DFT results

DFT (PBEsol) run on magnesium metasilicate post-perovskite in Cmcm, No. 63, C substituting for Si, 1 of 6 replaced (remark: doubtful) finished: substitution energy = 7.11 eV
r²SCAN+SOC run on CaMgCu in P21/c, Li substituting for Mg, 1 in 8 (remark: doubtful: it includes the strain energy of another functional's geometry) finished: substitution energy = 0.21 eV
DFT (r2SCAN) run on Cu3Zn in I4/mmm, No. 139, Au substituting for Cu (site 2 of 2), 1 of 24 replaced finished: substitution energy = -0.09 eV
DFT (r2SCAN) run on Ag2CdSiSe3Te in Cm, No. 8, Ga substituting for Cd, 1 of 4 replaced (remark: doubtful) finished: substitution energy = 1.01 eV
PET-OMat-S (machine-learned potential) run on HfTa2N in P4/nmm, No. 129, Zr substituting for Hf, 1 of 8 replaced finished: substitution energy = -0.08 eV
optPBE-vdW run on ordered Hf0.2Ti0.8Te2 in P-3m1, No. 164, S substituting for Te (site 5 of 5), 1 of 30 replaced (remark: doubtful: it includes the strain energy of another functional's geometry) finished: substitution energy = -1.03 eV
PET-OMat-S (machine-learned potential) run on Hf4Pt3Au in Pm, No. 6, Ni substituting for Au, 1 of 4 replaced finished: substitution energy = -0.06 eV
DFT (PBEsol) run on Y2V2O7 in Fd-3m, No. 227, Mg substituting for vanadium, 1 of 8 replaced finished: substitution energy = -0.30 eV
DFT (r2SCAN) run on palmierite-type strontium orthovanadate, Ti substituting for Sr (10-fold site), 1 of 6 replaced finished: substitution energy = 3.82 eV
rev-vdW-DF2 run on Ti7Al in Fm-3m, No. 225, Ga substituting for Al, 1 of 4 replaced (remark: doubtful: it includes the strain energy of another functional's geometry) finished: substitution energy = -0.19 eV
PET-OMAD-S (machine-learned potential) run on SrPd2Bi2 in P-1, No. 2, Sb substituting for Bi (5-fold site), 1 of 12 replaced finished: substitution energy = -0.53 eV
optB88-vdW run on LaIrPtGa2 in Cmme, No. 67, Sn substituting for Ga (5-fold site), 1 of 12 replaced (remark: doubtful: it includes the strain energy of another functional's geometry) finished: substitution energy = 1.06 eV